Calculated properties

| crystal | space group | method | density [g/cm³] | energy above competing phases [meV/atom] |
|---|---|---|---|---|
| tetragonal Li₂V₃O₅ | P4₁ | r²SCAN+U | 4.54 | 7 |